{"compound": "Ir3Se8", "space_group": "R-3", "method": "r2SCAN", "electrons per atom (filled shells, Ir 5d)": 7.7, "band centre from the Fermi level (filled shells, Ir 5d) [eV]": -3.92, "electrons per atom (filled shells, Se 4p)": 4.2, "band centre from the Fermi level (filled shells, Se 4p) [eV]": -4.90}
{"compound": "CsNpSeF2", "space_group": "Cmcm", "method": "r²SCAN+rVV10", "formation energy [eV/atom]": -2.93}
{"compound": "C10H14MgN4O8", "space_group": "P-1", "method": "r²SCAN+rVV10", "field gradient Vzz (Mg) [×10²¹ V/m²]": -1.17, "field gradient's asymmetry (Mg)": 0.74, "quadrupole coupling size (Mg) [MHz]": 5.61, "highest NQR line (Mg) [MHz]": 1.55}
{"compound": "C12H18Cu4I4N4", "space_group": "P-1", "method": "r²SCAN+rVV10", "mean Bader charge (N) [e]": -1.32, "mean Bader charge (H) [e]": 0.05, "mean Bader charge (Cu) [e]": 0.41, "mean Bader charge (C) [e]": 0.36, "mean Bader charge (I) [e]": -0.42}